Calculated properties

Q: What does r²SCAN+U give for InMnF3 (Pm-3m)?
A: The mass per unit volume is 4.94 g/cm³ and the formation energy with respect to competing phases is 60 meV atom⁻¹.